DFT results

When WAl5 (P6322) is calculated with HSE06, the density of electronic states g(E) within roughly 0.4 eV on either side of the Fermi level is 0.158 states/eV per atom.
When ScZrSi (#157) is calculated with HSEsol, the density of electronic states g(E) within roughly 0.4 eV on either side of the Fermi level is 0.761 states/eV per atom.
We ran optB88-vdW on neutral Al on the Pt site in BaPtAl2 (#63) (supercell of 32 atoms) and found that its density of electronic states g(E) within roughly 0.4 eV on either side of the Fermi level is 0.509 states/eV per atom.
When I substituting for Te in PtTe (R-3m) (1 in 26) is calculated with HSE06+D3(BJ), the density of electronic states g(E) within roughly 0.4 eV on either side of the Fermi level is 0.361 states/eV per atom.
We ran r2SCAN on CrMn2AuN (#3) and found that its density of electronic states g(E) within roughly 0.4 eV on either side of the Fermi level is 0.383 states/eV per atom and its maximum site-projected spin moment is 3.570 μ_B.
When Nb substituting for Ta in Ta4CuTe4Se4 (I-4m2) (1 in 8) is calculated with r2SCAN, the density of electronic states g(E) within roughly 0.4 eV on either side of the Fermi level is 0.659 states/eV per atom.
When Au substituting for Rh (site 1 of 3) in IrRh5Pt4 (#123) (dopant: Au, 20%) is calculated with LDA, the density of electronic states g(E) within roughly 0.4 eV on either side of the Fermi level is 1.428 states/eV per atom.
We ran r2SCAN+SOC on Zn substituting for Ag in Pt3Ag (#139) (1/8 substitution) and found that its density of electronic states g(E) within roughly 0.4 eV on either side of the Fermi level is 0.947 states/eV per atom.
When Sn substituting for As in ordered Sc5Sb1.5As1.5 (#189) (1/6 substitution) is calculated with r2SCAN+SOC, the density of electronic states g(E) within roughly 0.4 eV on either side of the Fermi level is 0.753 states/eV per atom.
We ran r2SCAN+SOC on a neutral vacancy on the Au sublattice (next to 6 In and 3 Y) in YAuIn (#157) (supercell of 27 atoms) and found that its density of electronic states g(E) within roughly 0.4 eV on either side of the Fermi level is 0.433 states/eV per atom.
When ordered Hf2BiSb0.5As0.5 (#164) is calculated with r2SCAN, the density of electronic states g(E) within roughly 0.4 eV on either side of the Fermi level is 0.320 states/eV per atom.
When Ag substituting for Si in ThSi2-type YSi2 (I41/amd) (1 in 20) is calculated with BEEF-vdW, the density of electronic states g(E) within roughly 0.4 eV on either side of the Fermi level is 0.406 states/eV per atom.
When Ta substituting for Ti in TiIrZn2 (#216) (1/8 substitution) is calculated with TM, the density of electronic states g(E) within roughly 0.4 eV on either side of the Fermi level is 0.623 states/eV per atom.
When neutral Si on the Ni site in MnP-type nickel monosilicide (supercell of 32 atoms) is calculated with LDA, the density of electronic states g(E) within roughly 0.4 eV on either side of the Fermi level is 0.342 states/eV per atom.
When NbTi2Si3C6 (#156) is calculated with r2SCAN+rVV10, the density of electronic states g(E) within roughly 0.4 eV on either side of the Fermi level is 0.247 states/eV per atom.
We ran LDA on Au substituting for Ti in H-phase Ti2AlC (1/16 substitution) and found that its density of electronic states g(E) within roughly 0.4 eV on either side of the Fermi level is 0.498 states/eV per atom.